DFT results

Compound & System & Theory & Remark & Energy of the transition state with respect to a lone neutral passivated site and a free HCl molecule [eV] & Final-state energy EFS measured from the neutral passivated site and gas-phase HCl at infinite separation [eV] & Reaction energy for infinitely separated reactants and products [eV] \\
\hline
Ge dangling bond back-bonded to three O atoms near the GeO2/Ge(001) interface & 3.7 Å into the amorphous GeO2 from interface 2, total charge 0, reaction: Ge-H + HCl → Ge-Cl + H2 & HSE06 & one path at one site in one model; not checked against measurements & 2.56 & 0.51 & 0.21 \\